Simulation summary

NiAu3 in P4/mmm by DFT (PBEsol) → electronic DOS in a window of about ±0.2 eV centered on the Fermi energy 0.560 states/eV per atom, average vF 5.281 10⁵ m/s
TiV2Ga4 in I4/mmm by r2SCAN meta-GGA → formation energy -0.37 eV atom⁻¹
Ta3As in Pm-3n by DFT (PBEsol) (remark: doubtful) → lowest zone-centre optic mode frequency (negative when imaginary) 92.91 cm⁻¹
InGa2P2As in I-4m2, at a pressure of 1.5 GPa by DFT (PBEsol) (remark: without LO-TO splitting) → highest Γ-point phonon frequency 355 cm⁻¹
Cs2PbBrI3 in Immm, biaxial ε∥ = +1.6%, (001) plane by r2SCAN meta-GGA → E(ε) − E(0) 2.600 meV/atom, direction-averaged in-plane stress σip (positive for tension) 0.483 GPa
Au3Cu in Pm-3m, +1.2% shear strain between [110] and [001] by HISS (remark: doubtful: the k-mesh, or the interpolation on it, may be too coarse) → electronic DOS in a window of about ±0.2 eV centered on the Fermi energy 0.267 states/eV per atom, average vF 10.24 10⁵ m/s
MgTaRh2 in P4/mmm by LDA (VWN) → electronic DOS in a window of about ±0.2 eV centered on the Fermi energy 0.762 states/eV per atom, average vF 3.911 10⁵ m/s
hexagonal La2O3 in P-3m1, +5.4% shear strain between [1-100] and [0001] by DFT (PBEsol) → lowest zone-centre optic mode frequency (negative when imaginary) 103.4 cm⁻¹